Simulation summary

Ru(0001) with adsorbed AlH<sub>2</sub>Cl by detailed balance with unit sticking on r²SCAN+rVV10//rev-vdW-DF2 (remark: the same calculation in rev-vdW-DF2 missed its lab check on binding energies) => log10 of the desorption rate constant in s⁻¹ at 200 °C -26.2, log10 of the desorption rate constant in s⁻¹ at 300 °C -18.8, log10 of the desorption rate constant in s⁻¹ at 400 °C -13.6
gallium(III) nitride, diffusion of interstitial Sn, path: the lowest for long-range travel within one plane, charge +2 by GGA-PBEsol (remark: a rival form or path lies close; not checked against measurements) => activation volume for migration (positive when the barrier increases with pressure) -0.7 Å³, slope of migration energy vs. tensile biaxial strain in the (001) plane -90 meV/%, lower limit over orientations of the slope of hopping barrier versus tensile strain, uniaxial loading along [100] -83 meV/%, maximum strain derivative of the migration barrier over orientations, uniaxial stress along [100] (tensile strain positive) 10 meV/%
monoclinic HfO2(010) between Pt(111) electrodes, model's 4 O atoms bonded to three Hf and one Pt in the monoclinic HfO2(010) in a stack by PBEsol on r²SCAN geometries (remark: atoms' shifts narrowly missed their lab check; one small model of the interface; the shift's zero is unsure by a few tenths of an eV) => average initial-state O 1s BE shift vs. the mean BE in m-HfO<sub>2</sub>(010) at 3–5.5 Å from the metal 0.49 eV, minimum initial-state O 1s core-level shift relative to the mean line position 3 to 5.5 Å from the metal in monoclinic HfO<sub>2</sub>(010) 0.33 eV, upper end of the range of initial-state oxygen 1s XPS shifts from the mean peak position in monoclinic HfO<sub>2</sub>(010) at a distance of 3 to 5.5 Å from the metal 0.59 eV
gas-phase dissociative ionization e⁻ + i-C4H10 → tBu + H⁺ + 2 e⁻, parent molecule: isobutane by PBE0-D3(BJ)//ωB97X-D3(BJ) => E<sub>th</sub> (thermochemical, 0 K) 17.49 eV